DFT results

BaSbGaS4 (P21/m), Br replacing S (Br_S) (site 1 of 3), sublattice concentration 1/16 by DFT-HSE06 → calculated max. energy gap near E_F 2.357 eV, calculated energy gap between occupied and unoccupied states 0.000 eV, largest on-site spin moment 0.173 Bohr magnetons
Na2CaGeCl6 (R3), I substituting for Cl (site 1 of 2), 1 in 24 by DD-r²SCANH → calculated max. energy gap near E_F 6.147 eV, calculated energy gap between occupied and unoccupied states 6.147 eV